Computed values

## Zn₄Sn₂SiGeN₈ (space group P1, No. 1)
rVV10 results
remark: doubtful: it includes the strain energy of another functional's geometry
enthalpy of mixing ΔH_mix from the Pc end members Zn₂SnGeN₄ and Zn₂SnSiN₄: 2.262 meV per atom